{"compound": "Sn3VO5", "space_group": "P21/c", "method": "r2SCAN+U+rVV10", "calculated minimum direct band gap [eV]": 0.97}
{"compound": "monoclinic YCu2O4", "space_group": "C2/c, No. 15", "method": "r2SCAN+U", "calculated minimum direct band gap [eV]": 0.84}
{"compound": "monoclinic ferric oxide (Fe2O3)", "space_group": "C2/m, No. 12", "observed": "Fe2O3 (corundum, R-3c): smallest direct gap 2.58 eV (photoelectrochemical spectral response)", "method": "r2SCAN+U", "calculated minimum direct band gap [eV]": 1.89}
{"compound": "orthorhombic ReBrCl3", "space_group": "Pbca, No. 61", "method": "DFT-HSE06", "calculated minimum direct band gap [eV]": 2.48}